Simulation summary

With HSE, we obtain for HfV2O6 [Cm] a high-frequency dielectric constant of 5.09, a refractive index n of 2.26, a Δn of 0.151, a R (below E_g) of 0.149 and an α_e of 13.9 Å³ per formula unit.
With r2SCAN+U and HSE06, we obtain for orthorhombic Ag₂NiFeF₇ (silver nickel iron fluoride) [Imma] a high-frequency dielectric constant of 2.70, an ionic dielectric constant of 5.50, a refractive index n of 1.64, a Δn of 0.029, a R (below E_g) of 0.059 and an α_e of 12.5 Å³ per formula unit.
Calculations on NaInSe2 [R-3m] with r²SCAN yield a high-frequency dielectric constant of 6.48, an ionic dielectric constant of 9.62, a refractive index n of 2.55, a Δn of 0.407, a R (below E_g) of 0.190 and an α_e of 14.9 Å³ per formula unit.
With r2SCAN and r2SCAN+rVV10, we obtain for orthorhombic HgCd₂Te₂Se [Cmc2₁] a high-frequency dielectric constant of 8.49, an ionic dielectric constant of 4.71, a refractive index n of 2.91, a Δn of 0.030, a R (below E_g) of 0.239 and an α_e of 33.3 Å³ per formula unit.